Computed values

r2SCAN meta-GGA run on BaMg5Hg2 [No. 71] finished: atomic volume = 26.3 Å³ per atom
mTASK run on BaLi2GeS4 [No. 121] finished: CBM effective mass = 0.51 m_e
SCAN+rVV10 run on Nb2SSeTe2 [No. 156], +1% biaxial strain in the (0001) plane, other dimensions held finished: N(E) within ~0.4 eV of E_F = 0.725 states/eV per atom
DFT-LDA run on BaSr2Bi2O6 [I4/mmm] finished: direction-averaged hole mass m_h (harmonic mean) = 0.252 m_e
r2SCAN meta-GGA run on In3Se [No. 139] finished: N(E) within ~0.2 eV of E_F = 0.314 states/eV per atom, ΔE relative to Imm2 = 118.9 meV/atom
HSE06+D3(BJ) run on C6H6BrNO [No. 4] finished: formation energy per atom = -0.17 eV atom⁻¹
DFT (PBEsol) run on Zr3TiSb2As2 [No. 187], P3m1 order with 15% unlike pairs (remark: doubtful: a label or description may not fit the structure that was computed) finished: N(E) within ~0.4 eV of E_F = 0.366 states/eV per atom, relative energy taking the P3m1 atomic ordering with 20% unlike-species pairs as zero = 0.995 meV/atom
PET-OMAD-S (machine-learned potential) run on Ge5Si10C [No. 156], +2% biaxial strain in the (0001) plane finished: energy relative to the unstrained structure = 9.103 meV/atom, average in-plane normal stress (+ tensile, − compressive) = 3.563 GPa